First-principles data

We ran hybrid DFT (HSE06) on the monoclinic ZnInGa (0 0 1) surface (space group No. 12) (film thickness 17.9 Å) and found that its density of states within about 0.2 eV of the Fermi level is 0.342 states/eV per atom.
We ran PBEsol+D3(BJ) on tetragonal BaAg2O2 (space group No. 141) and found that its energy of formation is -1.25 eV per atom.